Calculated properties

A Xe atom (bonded to 2 F) of intact adsorbed XeF2 on monoclinic HfO2 (-111) surface after fluorination (18.3 × 10¹⁴ F atoms/cm²) (coverage = 0.76/nm2) was studied in r²SCAN ΔSCF on r²SCAN+rVV10 geometries (remark: not checked against measurements; the surface is metastable, as it has a lower form; a bond of the surface opens; less sure, as electrons probably drifted into a level that the hole pulls down), where its core-level Xe 3d5/2 binding-energy shift (relative to Xe bonded to 2 F in gaseous XeF2) equals 0.11 eV and its final-state (screening) part of the Xe 3d5/2 shift (relative to Xe bonded to 2 F in gaseous XeF2) equals -1.55 eV.